With r²SCAN+rVV10 with HSE06 band edges, we obtain for F-43m GaAs(111)B on R-3m TlSbTe2(0001) a valence offset (film less substrate) of -0.0362 eV and a conduction offset (film less substrate) of 1.16 eV.

Calculations on the tetragonal GeO₂(110)/cubic InAs(110) heterointerface with r²SCAN+rVV10 with HSE06 band edges yield a valence offset (film less substrate) of -2.78 eV and a conduction offset (film less substrate) of 0.678 eV.

Calculations on the tetragonal Sm₂O₂Te(101)/orthorhombic SrZnO₂(001) heterointerface, fit 2 with r²SCAN+rVV10 with HSE06 band edges (remark: 4f levels left out) yield a valence offset (film less substrate) of 1.82 eV and a conduction offset (film less substrate) of -0.0139 eV.

Calculations on P42/nmc ZrO2(001) on I-43d Sc4C3(100) with r²SCAN+rVV10 with HSE06 band edges yield a valence offset (film less substrate) of -4.47 eV and a conduction offset (film less substrate) of 0.256 eV.

With r²SCAN+rVV10 with HSE06 band edges, we obtain for the trigonal Mg₃Nb₆O₁₁(0001)/hexagonal MoTe₂(0001) heterointerface a valence offset (film less substrate) of 0.619 eV and a conduction offset (film less substrate) of 0.592 eV.

With r²SCAN+rVV10 with HSE06 band edges, we obtain for the hexagonal CaIn₂P₂(0001)/orthorhombic Pb₃O₄(110) heterointerface a valence offset (film less substrate) of 1.50 eV and a conduction offset (film less substrate) of 0.900 eV.

Calculations on the trigonal SiO₂(011̄1)/anti-Ruddlesden–Popper Ca₄Bi₂O(001) heterointerface with r²SCAN+rVV10 with HSE06 band edges yield a valence offset (film less substrate) of -5.56 eV and a conduction offset (film less substrate) of 1.38 eV.

With r²SCAN+rVV10 with HSE06 band edges, we obtain for the tetragonal Sr₄As₂O(001)/cubic Ge(111) heterointerface a valence offset (film less substrate) of -0.964 eV and a conduction offset (film less substrate) of 0.113 eV.